DFT results

Σ3 (112)[1-10] symmetric tilt grain boundary in bcc Ta by r2SCAN => minimum Ta-Ta separation 2.81 Å